DFT results

ordered ZnTe0.75S0.25 (P-43m) by DFT (PBEsol) (remark: doubtful) → orientationally averaged electronic relative permittivity εr,∞ 8.542, n_avg (long-wavelength limit, mean over directions) 2.923
In2Pd2Sc (P-3m1) by PET-OMAD-S (machine-learned potential) → mean atomic volume 20 Å^3/atom